According to DSH, a Ba-on-Rb substitution (10-fold site) in CoRb5TeO2 [P4/mmm, no. 123] (site fraction 1/20) (remark: doubtful) has a net spin magnetization integrated over the cell of 9 μ_B.

According to PBEsol, the (11-20) facet of ScRbGeCl6 [P312, no. 149] (d_slab = 6.7 Å) has a calculated Eg of 3.34 eV.

According to AM05, a neutral In monovacancy (site 4 of 4) in AlGa2In4P7 [R3m, no. 160] (vs. pure elements, 42 atoms/cell) (remark: doubtful: it includes the strain energy of another functional's geometry) has a ΔEf of 3.86 eV.

At the r²SCAN+rVV10 level, PdMn2Hf3 [P4/mmm, no. 123] shows a density of states within about 0.2 eV of the Fermi energy of 0.386 states/eV per atom.

According to HSE06, I substituting for Se (next to 2 Hg and 2 Zn) in HgZn2SSe2 [Imm2] (1 in 10) has a calculated widest band gap in the vicinity of the Fermi level of 1.325 eV and a calculated electronic gap between occupied and empty levels of 0.000 eV.

According to r2SCAN, the (110) facet of SnFeMn2 [F-43m, no. 216] (d_slab = 4.2 Å) has a workfunction of 4.19 eV.

At the PET-OMat-S (machine-learned potential) level, RhNb4Ta3 [P4/mmm, no. 123] shows a bulk modulus of 186 GPa.

At the HSE06 level, BiLiSrTe3 [P2_1/m, no. 11] shows a calculated Eg of 1.75 eV.